{"compound": "amorphous SiO2 with a surface fluorine density of 4.1 nm⁻²", "system": "surface Si atom (bonded to 4 O, and to N of the adsorbate; 3.0 Å below the adsorbate-free surface's top heavy atom) beside intact adsorbed imidazole, areal coverage of 0.69 per square nanometer", "method": "r²SCAN+rVV10", "remark": "one small patch, and a learned potential made the glass; the surface is metastable, as it has a lower form", "distance from Si to its nearest bonded O neighbour [Å]": 1.67, "distance from Si to its farthest bonded O neighbor [Å]": 1.71, "substrate–adsorbate bond distance d(Si–N) [Å]": 1.89}